Relaxed structures from a DFT study of interstitial H near the interface of HfO2/SiO2 on Si(110)

They can include metastable forms and reference structures, such as a clean host or a free molecule. Learned potentials proposed many of the starting structures, and made any amorphous part.

A periodic cell (H5Hf34O130Si122, charge +1), relaxed in r2SCAN:
291
Lattice="10.8885 0 0 0 11.549 0 -0.6497 0.8591 35.8661" pbc="T T T"
Si 2.397 5.845 0.145
Si 8.015 5.991 0.24
Si 6.703 7.963 0.231
Si 2.542 9.858 0.23
Si 6.755 3.953 0.316
Si 1.18 7.904 0.3
Si 7.896 10.024 0.315
Si 2.577 2.127 0.442
Si 1.226 0.218 0.536
Si 6.491 0.364 0.504
Si 8.093 2.039 0.491
Si 1.1 3.934 0.507
Si 3.922 5.955 2.058
Si 5.351 4.062 2.247
Si 9.333 5.971 2.241
Si 5.301 7.899 2.158
Si 3.883 9.793 2.206
Si 9.326 9.841 2.244
Si 3.928 2.174 2.35
Si 10.721 7.906 2.263
Si 5.175 0.198 2.383
Si 10.761 0.159 2.427
Si 9.436 2.089 2.39
Si 10.69 4.048 2.417
Si 2.588 5.981 4.09
Si 6.618 7.884 4.133
Si 6.639 0.176 4.22
Si 7.98 2.111 4.228
Si 2.539 2.151 4.242
Si 6.66 4.067 4.199
Si 8.009 5.988 4.18
Si 1.184 7.883 4.189
Si 2.563 9.785 4.179
Si 7.993 9.799 4.186
Si 1.244 0.178 4.279
Si 1.204 4.082 4.277
Si 5.274 0.191 6.123
Si 10.722 0.18 6.137
Si 3.935 2.132 6.13
Si 9.374 2.123 6.146
Si 5.281 4.061 6.104
Si 3.914 5.979 6.067
Si 9.355 5.986 6.116
Si 5.287 7.884 6.07
Si 10.741 7.888 6.133
Si 3.939 9.8 6.102
Si 9.355 9.801 6.122
Si 10.721 4.069 6.194
Si 7.942 2.124 8.043
Si 6.62 4.07 8.04
Si 2.591 5.974 8.047
Si 7.988 5.988 8.024
Si 1.225 7.9 8.048
Si 6.598 7.886 8.016
Si 2.603 9.802 8.048
Si 7.974 9.796 8.046
Si 1.258 11.724 7.984
Si 2.582 2.128 8.052
Si 1.231 4.057 8.1
Si 6.612 11.724 8.052
Si 9.569 2.141 9.732
Si -0.14 11.678 9.831
Si 9.408 6.015 9.892
Si 5.247 7.885 9.95
Si 3.88 2.135 10.017
Si 5.289 4.029 9.981
Si 3.905 5.937 10.03
Si -0.13 7.926 9.967
Si 3.897 9.819 10.038
Si 9.338 9.811 9.965
Si 5.249 11.749 9.967
Si -0.116 4.128 10.052
H 9.188 1.912 11.315
Si 6.832 4.076 11.779
Si 8.116 6.015 11.809
Si 6.701 7.877 11.779
Si 1.106 11.741 11.765
Si 2.361 2.17 11.852
Si 1.232 7.87 11.891
Si 6.624 11.708 11.858
Si 2.538 5.944 11.993
Si 2.512 9.847 11.99
Si 8.054 9.811 11.957
Si 1.021 4.067 12.144
Si 7.894 2.065 12.23
Si 5.358 4.095 13.53
Si 5.132 0.427 13.633
Si 3.821 2.337 13.605
Si 5.39 7.999 13.688
Si -0.155 11.725 13.723
Si 4.061 6.008 13.811
Si 9.274 6.009 13.836
Si -0.066 7.781 13.816
Si 4.092 9.907 13.778
Si 9.497 9.687 13.88
Si 9.202 1.906 14.233
Si 10.434 4.007 14.191
O 1.219 0.354 14.671
H 5.901 0.723 14.845
H 8.259 6.227 14.904
O 6.377 8.321 14.954
O 3.279 2.785 15.127
O 5.628 3.945 15.193
O 0.854 7.776 15.209
O 3.508 5.471 15.298
O 8.755 9.331 15.31
O 3.874 9.675 15.4
O 8.238 1.488 15.504
O 0.271 4.24 15.672
Si 4.106 4.025 15.863
Si 7.269 9.218 15.96
O 6.828 10.779 16.105
Si 1.252 11.54 16.242
O 0.446 10.141 16.337
Si 0.929 8.615 16.588
Si 7.592 0.549 16.694
Si 3.449 9.913 16.927
O 2.705 11.357 16.909
O 0.483 1.126 17.032
Si -0.119 4.507 17.218
O 2.417 8.685 17.22
O 4.052 3.908 17.445
O 9.412 5.391 17.357
O 7.177 8.483 17.37
O 6.501 1.373 17.575
O -0.061 8.041 17.695
O 8.774 11.594 17.672
O 10.421 3.163 18.036
O 1.074 5.261 18.008
O 4.531 9.94 18.126
Si 0.474 1.921 18.421
O 7.054 5.882 18.64
Si 8.644 5.755 18.716
O 1.937 2.303 19.014
Si 6.504 1.788 19.155
O 8.987 7.328 19.176
Hf 6.852 7.928 19.216
Si 10.482 8.005 19.258
O 7.305 3.154 19.351
Hf 3.655 3.713 19.377
Hf 9.122 11.121 19.543
Si 1.26 5.547 19.621
O -0.119 1.014 19.66
O 4.775 7.908 19.675
Si 4.231 9.486 19.683
O 4.996 2.05 19.781
O 2.845 5.579 19.854
O 7.716 9.611 19.914
O 7.258 0.604 20.015
O 0.599 6.99 19.999
O 10.386 9.443 19.992
O 9.002 4.977 20.091
O 2.733 9.81 20.139
O 0.582 4.365 20.481
O 5.029 4.778 20.509
Hf 7.004 4.544 20.739
O 5.234 10.117 20.78
O 6.712 6.716 21.021
Hf 1.613 1.463 21.092
O 2.994 2.962 21.154
Hf 4.491 6.638 21.438
O 9.037 11.284 21.568
Hf 6.913 10.758 21.655
O 3.178 12.033 21.81
Hf 10.102 4.653 21.936
Hf 4.587 2.11 22.013
O 3.09 7.964 22.023
O 0.726 11.2 22.004
O 6.392 3.058 22.069
O 9.555 7.436 22.099
Hf 2.492 9.997 22.158
Hf 10.002 9.425 22.262
O 8.082 5.019 22.538
O 7.811 9.201 22.631
O 5.654 12.012 22.646
O 9.448 2.868 22.692
O 1.017 2.168 22.839
O 3.406 5.571 22.806
Hf 7.745 7.117 22.829
O 0.528 5.539 23.002
O 0.954 8.779 22.965
O 5.612 7.402 23.109
Hf 10.143 0.879 23.25
Hf 1.786 6.973 23.468
O 3.756 2.896 23.743
Hf 7.582 2.907 23.761
O 3.787 10.016 23.772
O 8.231 0.968 23.897
O 9.809 10.491 23.918
O 5.985 4.684 24.453
Hf 4.02 4.84 24.553
Hf 4.888 8.491 24.634
O 6.293 10.127 24.627
Hf 4.97 11.677 24.596
O 6.049 1.877 24.803
Hf 1.908 2.301 24.76
O 8.347 6.722 24.763
O 3.342 7.118 24.84
O 0.186 1.157 25.025
O 3.129 0.77 25.268
O 2.082 4.284 25.285
O 0.693 6.811 25.367
Hf 8.281 10.536 25.419
O 7.965 3.516 25.656
Hf 7.158 5.444 26.026
O 5.872 7.083 26.006
O 9.717 9.213 26.018
Hf 9.804 7.335 26.133
O 8.873 12.03 26.496
O 4.521 9.239 26.611
Hf 6.451 2.341 26.749
O 3.895 5.418 26.662
O 5.275 11.808 26.65
Hf 1.748 5.682 26.822
O 1.6 2.05 26.896
O 7.374 9.824 27.078
Hf -0.106 12.068 27.06
O 4.402 2.568 27.182
O 8.581 6.141 27.345
Hf 3.257 0.796 27.422
O 6.235 4.274 27.412
O 1.743 10.839 27.384
Hf 4.47 7.339 27.473
O 0.141 4.661 27.573
O 2.458 7.553 27.614
Hf 5.738 10.205 27.937
O -0.105 7.399 27.991
Hf 1.127 9.041 28.265
Hf 4.397 4.178 28.421
O -0.426 1.748 28.504
O 6.802 1.652 28.537
O 2.458 4.562 28.489
O -0.505 10.445 28.467
Hf 1.04 3.042 28.707
Hf 9.775 5.667 28.986
O 4.907 6.054 29.039
O 5.365 8.5 28.955
O 4.299 11.436 29.027
O 2.641 1.837 29.27
O 8.028 11.295 29.648
O 8.253 4.625 29.743
Si 9.489 10.622 29.816
Si 7.306 1.16 29.978
O 0.193 4.332 30.14
O 1.737 8.977 30.079
O 4.698 3.29 30.307
O 9.161 9.147 30.286
Hf 4.11 1.139 30.597
O 8.345 2.189 30.638
Hf 5.357 7.208 30.647
O 9.76 6.735 30.658
O 6.034 0.908 30.936
O -0.485 11.439 30.868
Si 8.172 3.739 31.084
O 7.225 7.497 31.069
Si 8.783 7.887 31.196
O 3.993 8.396 31.384
Si 2.398 8.477 31.487
O 0.424 2.289 31.628
Si 0.052 3.876 31.706
Si 5.193 4.038 31.708
O 4.816 5.582 31.722
O 6.789 3.895 31.899
O 1.803 7.018 31.877
Si -0.23 0.87 32.108
O 9.394 4.069 32.126
O 3.279 11.757 32.114
O 1.106 4.636 32.667
O 9.017 8.358 32.731
O 1.985 9.481 32.678
O 4.416 3.076 32.793
O 9.273 1.095 32.909
Si 2.269 11.006 33.125
O 0.843 11.759 33.109
Si 1.296 6.183 33.15
O -0.164 6.63 33.657
Si 9.59 7.686 34.058
Si 4.343 3.041 34.418
O 2.286 6.399 34.447
Si 8.953 1.145 34.478
O 2.752 10.937 34.69
O 8.125 2.483 34.894
O 2.8 3.054 34.902
O 5.102 4.393 34.927
O 8.424 6.886 34.85
H 5.14 8.799 34.915
O 8.178 11.32 34.885
O 5.022 1.675 34.988
O 10.249 8.837 34.993
O -0.524 1.267 35.221
H -0.507 4.615 35.246

A periodic cell (H5Hf34O130Si122, charge +1), relaxed in r2SCAN:
291
Lattice="10.8885 0 0 0 11.549 0 -0.6497 0.8591 35.8661" pbc="T T T"
Si 2.383 5.863 0.153
Si 8.001 6.013 0.243
Si 6.689 7.987 0.234
Si 2.526 9.877 0.239
Si 6.742 3.973 0.321
Si 1.166 7.921 0.304
Si 7.886 10.045 0.318
Si 2.565 2.148 0.446
Si 1.214 0.238 0.549
Si 6.481 0.385 0.51
Si 8.083 2.06 0.5
Si 1.085 3.952 0.513
Si 3.908 5.978 2.065
Si 9.318 5.995 2.246
Si 5.285 7.925 2.159
Si 3.867 9.818 2.215
Si 9.316 9.867 2.246
Si 5.337 4.086 2.251
Si 10.709 7.93 2.27
Si 5.16 0.223 2.386
Si 10.748 0.187 2.445
Si 9.418 2.114 2.402
Si 3.913 2.198 2.355
Si 10.675 4.071 2.422
Si 2.574 6.005 4.099
Si 6.599 7.914 4.133
Si 6.622 0.205 4.224
Si 7.966 2.138 4.243
Si 6.644 4.092 4.207
Si 7.99 6.017 4.185
Si 1.172 7.911 4.2
Si 2.549 9.816 4.194
Si 7.975 9.828 4.182
Si 1.229 0.208 4.303
Si 2.526 2.18 4.25
Si 1.188 4.109 4.284
Si 5.264 0.224 6.134
Si 3.921 2.161 6.139
Si 5.274 4.087 6.12
Si 3.899 6.003 6.081
Si 9.338 6.014 6.119
Si 5.263 7.917 6.068
Si 10.72 7.919 6.142
Si 3.918 9.839 6.126
Si 9.342 9.837 6.113
Si 10.704 0.22 6.166
Si 9.345 2.153 6.166
Si 10.699 4.092 6.194
Si 1.21 0.226 8.045
Si 2.552 5.991 8.049
Si 7.973 6.015 8.03
Si 6.592 7.921 7.997
Si 7.959 9.841 8.027
Si 6.614 0.235 8.057
Si 2.557 2.162 8.055
Si 7.99 2.157 8.105
Si 1.19 4.075 8.107
Si 6.622 4.08 8.054
Si 1.21 7.933 8.059
Si 2.563 9.853 8.071
Si 9.418 6.023 9.884
Si 5.2 7.915 9.897
Si 9.361 9.858 9.921
Si -0.176 11.764 9.919
Si 5.226 0.242 9.96
Si 3.86 2.176 10.013
Si 9.401 2.154 10.021
Si -0.16 4.104 10.046
Si 5.276 4.069 9.989
Si 3.877 5.965 10.018
Si -0.142 7.949 9.981
Si 3.876 9.861 10.051
Si 6.685 7.87 11.678
Si 6.597 0.287 11.848
Si 6.82 4.074 11.784
Si 8.094 6.026 11.769
Si 7.909 9.868 11.758
Si 1.125 11.748 11.84
Si 2.355 2.205 11.864
Si 1.235 7.905 11.911
Si 8.051 2.109 11.954
Si 2.566 5.989 12.021
Si 1.027 4.117 12.101
Si 2.543 9.86 12.057
H 8.787 9.8 13.03
Si 5.378 4.132 13.54
Si 3.81 2.402 13.616
Si 5.522 8.031 13.644
Si 5.129 0.494 13.653
Si -0.153 0.388 13.787
Si 9.235 6.048 13.804
Si 4.125 6.067 13.838
Si 4.213 9.914 13.793
Si 0.015 7.704 13.887
Si 9.099 2.012 14.1
Si 10.43 4.053 14.087
Si 10.088 9.777 14.57
O 6.694 8.415 14.746
O 1.085 0.754 14.876
H 5.892 0.821 14.859
H 8.265 6.219 14.92
O 3.277 2.862 15.14
O 5.656 3.968 15.205
O 1.014 7.468 15.248
O 3.577 5.551 15.34
O 8.201 1.579 15.435
O 4.171 9.545 15.433
O 0.296 4.29 15.553
O 8.954 9.389 15.663
Si 4.138 4.079 15.871
O 0.66 9.954 15.853
Si 7.345 9.266 15.954
O 6.897 10.826 16.027
Si 1.316 11.484 16.221
Si 1.115 8.449 16.514
Si 7.584 0.634 16.637
O 2.835 11.302 16.664
Si 3.61 9.894 16.884
Si -0.076 4.399 17.114
O 2.543 8.69 17.188
O 7.013 8.495 17.311
O 9.425 5.22 17.352
O 0.523 0.479 17.475
O 6.466 1.403 17.541
O 4.072 3.933 17.454
O -0.308 2.917 17.708
O 0.044 8.188 17.653
O 8.744 11.701 17.659
O 1.067 5.172 17.96
O 4.566 10.019 18.169
Si 0.5 1.76 18.465
O 7.07 5.874 18.594
Si 8.66 5.725 18.665
O 1.959 2.2 19.014
O 9.014 7.332 19.003
Si 6.494 1.791 19.131
Hf 6.845 7.914 19.172
Si 10.495 8.024 19.194
O 7.321 3.144 19.341
Hf 3.657 3.707 19.369
Hf 9.091 11.148 19.52
Si 1.231 5.497 19.569
O 4.774 7.923 19.65
Si 4.234 9.501 19.699
O -0.214 1.132 19.801
O 4.996 2.059 19.777
O 2.81 5.552 19.824
O 0.571 6.952 19.906
O 7.7 9.608 19.86
O 7.229 0.593 19.99
O 10.367 9.444 19.957
O 8.998 5.007 20.075
O 2.728 9.821 20.131
O 0.545 4.308 20.418
O 5.026 4.799 20.472
Hf 6.999 4.547 20.714
O 5.212 10.102 20.83
O 6.718 6.719 20.985
Hf 1.6 1.484 21.124
O 2.989 2.974 21.154
Hf 4.498 6.65 21.433
O 9.017 11.273 21.545
Hf 6.904 10.758 21.656
O 3.171 12.045 21.835
Hf 10.097 4.631 21.907
Hf 4.579 2.118 22.021
O 9.551 7.441 22.05
O 3.09 7.969 22.004
O 0.723 11.206 22.008
O 6.379 3.077 22.056
Hf 9.996 9.427 22.231
Hf 2.493 10.006 22.156
O 8.085 5.02 22.51
O 7.806 9.192 22.599
O 5.66 12.024 22.641
O 9.434 2.861 22.681
O 3.413 5.574 22.788
Hf 7.751 7.116 22.8
O 1.003 2.194 22.86
O 0.535 5.54 22.937
O 0.95 8.776 22.939
O 5.618 7.403 23.086
Hf 10.134 0.877 23.25
Hf 1.784 6.973 23.445
O 3.747 2.904 23.745
Hf 7.571 2.908 23.749
O 3.786 10.016 23.77
O 8.226 0.968 23.895
O 9.791 10.482 23.894
O 5.981 4.693 24.437
Hf 4.015 4.852 24.549
Hf 4.894 8.491 24.625
O 6.3 10.128 24.605
Hf 4.971 11.677 24.594
O 8.347 6.737 24.738
O 6.039 1.886 24.789
Hf 1.906 2.305 24.771
O 3.344 7.122 24.814
O 0.185 1.144 25.022
O 3.133 0.772 25.268
O 2.074 4.293 25.279
O 0.688 6.804 25.336
Hf 8.285 10.535 25.417
O 7.961 3.523 25.638
Hf 7.158 5.452 26.008
O 5.867 7.085 25.992
O 9.738 9.226 26.015
Hf 9.807 7.343 26.113
O 8.868 12.029 26.494
O 4.529 9.247 26.597
O 5.292 11.815 26.644
Hf 6.442 2.352 26.739
O 3.885 5.429 26.653
Hf 1.736 5.689 26.82
O 1.595 2.051 26.895
O 7.373 9.805 27.061
Hf -0.108 12.068 27.061
O 4.395 2.574 27.174
O 8.583 6.149 27.322
Hf 3.258 0.799 27.422
O 6.225 4.29 27.389
O 1.74 10.844 27.384
Hf 4.467 7.346 27.466
O 0.136 4.656 27.566
O 2.458 7.565 27.599
Hf 5.746 10.206 27.933
O -0.092 7.387 27.965
Hf 1.12 9.047 28.261
Hf 4.393 4.184 28.417
O 6.795 1.695 28.535
O -0.432 1.752 28.5
O 2.453 4.562 28.479
O -0.512 10.447 28.469
Hf 1.033 3.046 28.713
O 5.363 8.505 28.946
Hf 9.767 5.671 28.975
O 4.899 6.061 29.031
O 4.304 11.442 29.019
O 2.636 1.835 29.264
O 8.01 11.311 29.609
O 8.247 4.628 29.728
Si 9.467 10.632 29.809
Si 7.298 1.177 29.967
O 0.189 4.349 30.133
O 1.722 8.977 30.075
O 4.683 3.297 30.303
O 9.117 9.162 30.276
Hf 4.104 1.144 30.598
O 8.341 2.197 30.634
O 9.747 6.756 30.632
Hf 5.344 7.212 30.646
O 6.03 0.917 30.928
O -0.522 11.453 30.867
Si 8.164 3.749 31.075
O 7.211 7.492 31.072
Si 8.766 7.896 31.191
O 3.979 8.405 31.371
Si 2.384 8.485 31.487
O 0.409 2.301 31.605
Si 0.044 3.89 31.699
Si 5.18 4.044 31.707
O 4.8 5.588 31.714
O 6.778 3.906 31.882
O 1.79 7.028 31.88
Si -0.248 0.887 32.104
O 9.384 4.087 32.113
O 3.272 11.765 32.112
O 1.097 4.647 32.663
O 9.014 8.367 32.722
O 1.976 9.495 32.672
O 4.408 3.085 32.794
O 9.264 1.125 32.915
Si 2.256 11.02 33.126
O 0.832 11.775 33.092
Si 1.282 6.193 33.156
O -0.184 6.635 33.648
Si 9.578 7.699 34.057
Si 4.333 3.057 34.424
O 2.268 6.415 34.45
Si 8.944 1.165 34.486
O 2.731 10.955 34.69
O 8.406 6.909 34.846
O 8.121 2.506 34.903
O 2.789 3.072 34.904
O 5.094 4.41 34.925
H 5.132 8.824 34.913
O 8.162 11.342 34.88
O 5.014 1.692 34.989
O 10.244 8.849 34.986
O -0.531 1.272 35.225
H -0.518 4.636 35.248

A periodic cell (H5Hf34O130Si122, charge +1), relaxed in r2SCAN:
291
Lattice="10.8885 0 0 0 11.549 0 -0.6497 0.8591 35.8661" pbc="T T T"
Si 2.392 5.855 0.14
Si 8.009 5.997 0.233
Si 6.697 7.97 0.224
Si 2.536 9.865 0.226
Si 6.748 3.959 0.304
Si 1.173 7.912 0.295
Si 7.889 10.03 0.305
Si 2.569 2.135 0.432
Si 1.218 0.225 0.528
Si 6.485 0.371 0.491
Si 8.089 2.046 0.47
Si 1.094 3.944 0.501
Si 3.915 5.965 2.05
Si 5.342 4.071 2.233
Si 9.323 5.979 2.236
Si 5.294 7.909 2.151
Si 3.875 9.802 2.2
Si 9.318 9.851 2.236
Si 3.919 2.183 2.34
Si 10.712 7.914 2.256
Si 5.166 0.208 2.368
Si 10.754 0.168 2.421
Si 9.429 2.098 2.368
Si 10.683 4.057 2.41
Si 2.579 5.991 4.081
Si 6.607 7.895 4.129
Si 6.629 0.188 4.204
Si 7.971 2.122 4.201
Si 2.532 2.162 4.234
Si 6.649 4.076 4.186
Si 7.996 5.998 4.174
Si 1.176 7.894 4.182
Si 2.555 9.795 4.171
Si 7.982 9.811 4.176
Si 1.237 0.188 4.275
Si 1.196 4.093 4.273
Si 5.266 0.203 6.109
Si 10.712 0.196 6.132
Si 3.923 2.142 6.125
Si 9.362 2.136 6.111
Si 5.273 4.071 6.094
Si 3.903 5.988 6.06
Si 9.345 5.995 6.107
Si 5.273 7.896 6.067
Si 10.725 7.899 6.122
Si 3.925 9.815 6.098
Si 9.346 9.816 6.112
Si 10.712 4.077 6.188
Si 1.222 0.195 8.004
Si 6.617 0.204 8.028
Si 2.562 2.139 8.046
Si 7.975 2.14 8.017
Si 6.624 4.07 8.023
Si 2.567 5.981 8.031
Si 7.981 5.998 8.019
Si 1.21 7.912 8.035
Si 6.596 7.899 8.007
Si 2.574 9.822 8.036
Si 7.966 9.814 8.037
Si 1.206 4.064 8.11
Si 9.451 2.141 9.871
Si 9.408 6.018 9.887
Si 5.241 7.898 9.938
Si 5.231 11.75 9.927
Si 10.701 11.718 9.851
Si 3.874 2.147 10.002
Si 5.268 4.054 9.951
Si 3.888 5.958 10.005
Si -0.132 7.932 9.961
Si 3.881 9.824 10.014
Si 9.341 9.818 9.953
Si -0.154 4.106 10.053
Si 7.912 2.085 11.59
Si 2.367 2.18 11.849
Si 6.795 4.105 11.763
Si 8.101 6.029 11.791
Si 6.685 7.892 11.782
Si 6.617 11.726 11.811
Si 1.114 11.753 11.751
Si 1.238 7.886 11.885
Si 8.04 9.824 11.928
Si 2.546 5.96 11.982
Si 2.526 9.863 11.985
Si 1.033 4.084 12.124
H 8.692 2.08 13.02
Si 5.357 4.097 13.528
Si 5.171 0.46 13.609
Si 3.823 2.344 13.604
Si 5.379 8.012 13.696
Si -0.07 11.635 13.745
Si 4.065 6.012 13.805
Si 9.259 6.011 13.824
Si -0.067 7.782 13.805
Si 4.114 9.945 13.772
Si 9.473 9.669 13.854
Si 10.506 4.068 14.207
Si 9.452 1.881 14.451
O 1.309 11.745 14.691
H 5.975 0.751 14.799
H 8.263 6.221 14.912
O 6.362 8.32 14.973
O 3.279 2.783 15.131
O 5.629 3.948 15.192
O 0.838 7.816 15.206
O 3.503 5.473 15.289
O 8.751 9.326 15.297
O 3.892 9.768 15.402
O 8.289 1.483 15.517
O 0.343 4.332 15.681
Si 4.104 4.031 15.856
Si 7.271 9.216 15.96
O 6.839 10.783 16.104
Si 1.271 11.506 16.288
O 0.425 10.139 16.46
Si 0.943 8.608 16.61
Si 7.606 0.539 16.706
Si 3.474 9.915 16.939
O 0.506 1.174 16.962
O 2.698 11.343 17.008
Si -0.078 4.546 17.228
O 2.457 8.666 17.184
O 4.057 3.923 17.44
O 9.444 5.412 17.363
O 7.201 8.489 17.376
O 6.523 1.381 17.572
O -0.002 7.98 17.727
O 8.796 11.589 17.669
O 10.448 3.179 18.002
O 1.109 5.274 18.044
O 4.567 9.922 18.127
Si 0.497 1.931 18.385
O 7.078 5.884 18.64
Si 8.667 5.76 18.721
O 1.955 2.309 18.99
Si 6.525 1.791 19.156
O 9.007 7.331 19.188
Hf 6.871 7.929 19.221
Si 10.509 7.99 19.282
O 7.331 3.154 19.352
Hf 3.676 3.719 19.371
Hf 9.144 11.11 19.542
O -0.094 1.008 19.613
Si 1.281 5.543 19.659
O 4.795 7.901 19.678
Si 4.256 9.48 19.686
O 5.014 2.056 19.772
O 2.867 5.584 19.887
O 7.738 9.611 19.92
O 7.274 0.602 20.009
O 10.411 9.439 19.993
O 9.025 4.976 20.092
O 0.607 6.975 20.051
O 2.755 9.803 20.13
O 0.601 4.343 20.494
O 5.051 4.778 20.503
Hf 7.024 4.545 20.74
O 5.257 10.111 20.783
O 6.73 6.715 21.021
Hf 1.622 1.468 21.074
O 3.006 2.963 21.14
Hf 4.502 6.634 21.437
O 9.057 11.288 21.56
Hf 6.93 10.767 21.661
O 3.187 12.036 21.79
Hf 10.116 4.65 21.943
Hf 4.596 2.113 22.008
O 3.104 7.965 22.022
O 0.738 11.205 21.991
O 6.405 3.059 22.066
O 9.566 7.445 22.107
Hf 2.505 10 22.148
Hf 10.017 9.431 22.267
O 8.096 5.022 22.537
O 7.826 9.211 22.641
O 5.658 12.015 22.64
O 9.458 2.87 22.698
O 1.029 2.169 22.826
O 3.417 5.571 22.807
Hf 7.756 7.12 22.832
O 0.541 5.541 23.002
O 0.97 8.786 22.963
O 5.626 7.403 23.107
Hf 10.156 0.883 23.244
Hf 1.798 6.978 23.467
O 3.766 2.896 23.736
Hf 7.589 2.904 23.762
O 3.793 10.021 23.764
O 8.233 0.961 23.875
O 9.831 10.5 23.919
O 5.994 4.679 24.452
Hf 4.029 4.841 24.553
Hf 4.896 8.494 24.629
O 6.296 10.132 24.621
Hf 4.969 11.68 24.592
O 6.06 1.873 24.802
Hf 1.914 2.307 24.753
O 8.354 6.709 24.761
O 3.351 7.122 24.838
O 0.191 1.172 25.019
O 3.129 0.774 25.26
O 2.09 4.287 25.28
O 0.702 6.814 25.363
Hf 8.283 10.539 25.41
O 7.972 3.513 25.656
Hf 7.162 5.441 26.027
O 5.88 7.084 26.001
O 9.703 9.202 26.003
Hf 9.81 7.327 26.13
O 8.881 12.036 26.479
O 4.527 9.242 26.602
O 5.268 11.81 26.644
O 3.903 5.421 26.657
Hf 6.455 2.338 26.75
Hf 1.755 5.685 26.819
O 1.605 2.057 26.892
O 7.375 9.846 27.076
Hf -0.102 12.078 27.054
O 4.407 2.571 27.179
O 8.584 6.141 27.344
Hf 3.258 0.801 27.419
O 6.245 4.27 27.415
O 1.746 10.844 27.376
Hf 4.474 7.344 27.466
O 0.146 4.668 27.568
O 2.462 7.557 27.609
Hf 5.737 10.214 27.934
O -0.103 7.405 27.989
Hf 1.13 9.046 28.261
Hf 4.402 4.182 28.419
O 6.808 1.624 28.528
O -0.426 1.757 28.495
O 2.463 4.566 28.485
O -0.503 10.453 28.454
Hf 1.043 3.048 28.704
O 5.365 8.506 28.947
Hf 9.777 5.669 28.987
O 4.914 6.06 29.031
O 4.298 11.441 29.024
O 2.642 1.842 29.267
O 8.255 4.626 29.739
O 8.035 11.285 29.665
Si 9.503 10.625 29.813
Si 7.31 1.153 29.977
O 0.195 4.335 30.136
O 1.742 8.983 30.073
O 4.705 3.293 30.299
O 9.202 9.144 30.281
Hf 4.111 1.144 30.597
O 8.345 2.191 30.627
Hf 5.362 7.214 30.64
O 9.761 6.731 30.661
O 6.035 0.909 30.933
O -0.467 11.45 30.855
O 7.232 7.517 31.046
Si 8.174 3.739 31.079
Si 8.791 7.894 31.191
O 3.996 8.4 31.377
Si 2.401 8.482 31.483
O 0.431 2.294 31.626
Si 0.055 3.88 31.703
Si 5.197 4.041 31.703
O 4.826 5.587 31.713
O 6.791 3.892 31.895
O 1.804 7.024 31.869
Si -0.223 0.874 32.104
O 9.395 4.068 32.121
O 3.281 11.761 32.111
O 1.107 4.645 32.663
O 9.01 8.363 32.727
O 1.988 9.485 32.673
O 4.41 3.08 32.782
O 9.274 1.092 32.897
Si 1.294 6.192 33.145
Si 2.271 11.009 33.125
O 0.846 11.763 33.107
O -0.168 6.639 33.645
Si 9.585 7.693 34.054
Si 4.336 3.046 34.409
O 2.282 6.411 34.441
Si 8.947 1.147 34.466
O 2.753 10.939 34.688
O 8.421 6.891 34.845
O 8.115 2.486 34.87
O 2.792 3.06 34.891
O 5.095 4.4 34.913
H 5.133 8.805 34.908
O 8.171 11.324 34.872
O 5.016 1.68 34.974
O 10.245 8.845 34.985
O -0.533 1.273 35.213
H -0.513 4.628 35.239
